DFT results

MS2 run on Y3AlF12 (Im-3m) (remark: doubtful: it includes the strain energy of another functional's geometry) finished: mixing energy relative to YF3 and AlF3 in the Pm-3m structure = 54.53 meV atom⁻¹